{"compound": "monoclinic Pd7Se2", "space_group": "P2_1/c, no. 14", "system": "biaxial ε_∥ = -1.2%, (010) plane", "method": "GGA-PBEsol", "density of states within about 0.4 eV of the Fermi energy [states/eV per atom]": 0.561, "energy difference ΔE with respect to the unstrained lattice [meV/atom]": 2.161, "average of the two in-plane principal stresses (tension taken as positive) [GPa]": -1.858}
{"compound": "Pb2HfTiO6", "space_group": "P4mm", "method": "GGA-PBEsol", "remark": "doubtful", "G_H [GPa]": 38.96, "modulus of elasticity (Hill average) [GPa]": 106.2}